DFT results

## gas-phase dissociative electron attachment e⁻ + GaMeF2 → GaF2 + CH3⁻
ωB97M-V//ωB97X-D3(BJ) results
remark: not checked against measurements
thermochemical threshold E$_{th}$(0 K): 3.26 eV